First-principles data

At the r²SCAN level, Rb2TiMoN4 in I-4 shows a mean Bader charge (Rb) of 0.82 e, a mean Bader charge (Ti) of 2.03 e, a mean Bader charge (Mo) of 2.24 e and a mean Bader charge (N) of -1.48 e.

According to r²SCAN, LaNi10Si2 in Immm has an electrons per atom (filled shells, Si 3p) of 3.1 and a band centre from the Fermi level (filled shells, Si 3p) of -4.59 eV.

According to r²SCAN, Y3Pt3Al in Cmcm has a colour CIELAB (L*) of 80, a colour CIELAB (a*) of -4, a colour CIELAB (b*) of 14 and a colour CIELAB (C*) of 14.

At the r²SCAN level, HgHfS2 in P3m1 shows a r2SCAN gap without the coupling of 0.21 eV.

At the r²SCAN level, Ba6AuIn in R-3 shows a mean Bader charge (Ba) of 0.74 e, a mean Bader charge (Au) of -2.17 e and a mean Bader charge (In) of -2.19 e.

According to r²SCAN, SrCaGaSn in Amm2 has a wavelength (dip in reflectance) of 570 nm and a reflectance (dip in reflectance) of 43 %.

According to r2SCAN+U shifted to the HSE06 gap, LiInVCl6 in P-31c has a refractive index at 589 nm (across c) of 1.92 and a refractive index at 589 nm (along c) of 1.84.

At the r²SCAN level, the 119Sn Mössbauer spectrum of Ga4Sn in I4/mmm shows an isomer shift against CaSnO3 or SnO2 (Sn) of 3.23 mm/s, a quadrupole splitting (Sn) of 0.17 mm/s, a field gradient Vzz (Sn) of -2.08 ×10²¹ V/m² and a field gradient's asymmetry (Sn) of 0.00.